| crystal | symmetry | theory | remark | energy of formation [eV per atom] |
|---|---|---|---|---|
| Ca4CCl4 | I4/mmm | PBE | doubtful: it includes the strain energy of another functional's geometry | -1.53 |